Calculated properties

crystal; symmetry; functional; DOS(EF) [per eV per atom]
NbPd8Zn2; C2/m; r2SCAN; 0.58
Mg8RhPd2; C2/m; r2SCAN; 0.36
Hf₂TiC₂ (hafnium titanium carbide); C2/m; r2SCAN; 0.33
Pd-Au-In compound Pd₃Au₂In₂; C2/m; r2SCAN; 0.36
Fe-Ni-Pt compound Fe₃Ni₄Pt; Pmma; r2SCAN; 0.52
Ba₂Pt₃Ge₅ (barium platinum germanide); Ibam; r2SCAN; 0.36
LaTa₄Ge₂ (lanthanum tantalum germanide); Cmmm; r2SCAN; 0.59
SrFe₂Si₂ (strontium iron silicide); Fddd; r2SCAN; 0.45
Ac-Pd-Cd compound AcPd₄Cd; F-43m; r2SCAN; 0.47
Co-Ir compound Co₅Ir; Pmmn; r2SCAN; 0.68
Ba₂CuSb₃ (barium copper antimonide); Fmmm; r2SCAN+rVV10; 0.30
Y₂Ni₂Si₃ (yttrium nickel silicide); Cmcm; r2SCAN; 0.45
Mn-Ni-Ir compound MnNi₄Ir; Cmmm; r2SCAN; 0.78
Hf-Mn-Pt compound HfMn₄Pt₁₅; P4/mmm; r2SCAN; 0.69
Rh-Pt-Bi compound RhPtBi₆; C2/m; r2SCAN+rVV10; 0.55
Y6IrTe2; P-62m; r2SCAN+rVV10; 0.81